Computed values

amorphous Al3V, melt-quenched, begun with parallel moments
functional: LDA on PBEsol geometries
remark: a learned potential made the glass
density of states at the Fermi level: 0.59 states/(eV atom)
excess energy over the I4/mmm crystal: 0.240 eV atom⁻¹

InN, indium-site titanium (Ti<sub>In</sub>), charge +1, no free-carrier scattering, 1e20 defects/cm³, averaged over directions
functional: PBEsol (partly with r2SCAN force constants) + T-matrix and Boltzmann transport
remark: the same calculation in r2SCAN missed its lab check on dopants that give free carriers; the defect's scattering is probably a little low; from a small supercell, whose images affect the defect strongly; the host's gap nearly or wholly closes in this functional
lattice contribution to thermal conductivity at 300 K including boundary scattering with L<sub>b</sub> = 20 nm: 9.60 W m⁻¹ K⁻¹
lattice contribution to thermal conductivity at 300 K including boundary scattering with L<sub>b</sub> = 100 nm: 21.2 W m⁻¹ K⁻¹
lattice contribution to thermal conductivity at 300 K including boundary scattering with L<sub>b</sub> = 1000 nm: 41.2 W m⁻¹ K⁻¹

TiAlN<sub>2</sub> (I4<sub>1</sub>/amd), one Cl atom captured by the Al monovacancy, Cl next to 6 N and 3 Ti and 1 Al, one Ti atom moved from its own site to a site of Al
functional: r2SCAN
remark: rough, from a coarse k-mesh
V<sub>rel</sub>: 13.0 Å³

substitutional lanthanum on an tantalum site in a-Ta<sub>75</sub>Si<sub>25</sub>, mean over sites
functional: PBEsol on r2SCAN geometries
remark: not checked against measurements; a learned potential made the glass; only 1 site gave a value; sites were chosen for an easy hop of the host's atom
vacancy exchange barrier with a neighboring Ta vacancy: 0.17 eV

Rh (Fm-3m), randomly distributed substitutional Pt on Rh sites, 5.8 per 100 lattice sites
functional: PBEsol
density: 13.3 g cm⁻³
(V − V<sub>perfect</sub>)/V<sub>perfect</sub> at equal number of lattice sites (uncertainty ≥ 0.5 pp): 0.6 %

tetragonal SrTiO<sub>3</sub>, titanium-site vanadium, charge -1, spin 1, about C1 symmetry, nucleus: Ti with 6 O at 1.85 to 2.04 Å, 3.87 Å from the atom with the most spin
functional: DD-PBE0 on HSE06 geometries
remark: some of the distortion may be the host's own
atomic spin population (Voronoi partitioning): 0.035 electrons

antipolar orthorhombic (Pbca) Hf0.5Zr0.5O2 with Sc on 12.5% of the cation sites and compensating vacancies on 3.12% of the O sites, clamped to the polar phase's (111) plane at -2% biaxial strain, in its own lowest orientation, one quasi-random Hf14Zr14Sc4O62 cell
functional: r2SCAN+rVV10
remark: not checked against measurements
shortest cell edge in the pseudocubic setting: 4.979 Å
middle pseudocubic lattice parameter: 5.055 Å
longest pseudocubic lattice constant: 5.178 Å

ordered Mg<sub>0.5</sub>Zn<sub>0.5</sub>O (Pmc2<sub>1</sub>), magnesium-site cerium (Ce<sub>Mg</sub>), an ordered alloy
functional: r2SCAN
nearest-neighbor Ce-O distance (charge state +2): 2.14 Å
Δr(Ce) from the lattice site, q = +2: 0.13 Å
nearest-neighbor Ce-O distance (charge state +1): 2.22 Å
Δr(Ce) from the lattice site, q = +1: 0.07 Å

adsorbate-free Mo (110) facet, Ti atom (bonded to 4 I, and to 4 Mo of the surface) of intact adsorbed TiI4, coverage 0.89 per nm²
functional: PBEsol ΔSCF on r2SCAN+rVV10 geometries
remark: not checked against measurements; partly dissociated, with a bond stretched by over 18%; at best metastable, as a reacted form is lower; less sure for a transition metal in a compound
core-level Ti 2p3/2 binding-energy shift (relative to Ti bonded to 4 I in gaseous titanium tetraiodide, after adding the adsorbate-free surface's work function): -4.18 eV

Cl at the coincidence interface of Ru(0001) with N-terminated WC-type TaN(0001), substituting for Ru 1.0 Å from the interface plane, one solute atom per 1.01 nm², matched at 16:13 surface cells, rotated by 13.9°, TaN strained by 2.2% and 2.2%
functional: r2SCAN
remark: not checked against measurements; an idealized interface, with no sites tried inside the TaN
solute segregation energy, referenced to a substitutional site in bulk Ru (negative values favour segregation): -0.74 eV

bixbyite-type Y<sub>2</sub>O<sub>3</sub>(111) prehydroxylated with 3.1 OH/nm² in bridge sites, after uptake of 2.1 HCl/nm², 1.94 nm² cell
functional: RPBE//r2SCAN+rVV10
remark: a rebuilt layer, which a real surface needn't reach
vacuum level offset between the modified and unmodified surfaces (modified minus unmodified), referenced to the bulk-like region of the slab: 0.29 eV

amorphous ternary oxide containing indium and zinc in a mole ratio of 2 to 1, Zn atom (bonded to 4 O at 1.89 to 2.02 Å), defect-free, quenched sample 3
functional: r2SCAN
remark: such values missed their lab check; a learned potential made the glass
⁶⁷Zn NMR quadrupolar coupling parameter C_Q: 26.8 MHz
η (EFG): 0.46